crystal  case  functional  remark  initial-state ΔBE(In 1s) vs. the In mean in the defect-free film [eV]  initial-state contribution to the In 1s binding energy shift, referenced to the same atom with no defect present [eV]
a-InGaZnO (In:Ga:Zn = 3:2:1)  In atom (bonded to 5 O; 3.85 Å from the defect) at an O vacancy (charge 0; the missing O was bonded to 2 In, 1 Ga and 1 Zn; nearest metals Ga at 1.5 Å, In at 2.1 Å, In at 2.6 Å, Zn at 2.9 Å and Zn at 3.0 Å)  DFT-r2SCAN  not checked against measurements; a learned potential made the glass; with the core hole its sign may differ  0.57  0.15